Compound, Space group, Theory, Mean distance from the Ni site to its 8 nearest neighbours [Å]
monoclinic W₄Nb₂TaNi, "C2/m, No. 12", r2SCAN, 2.753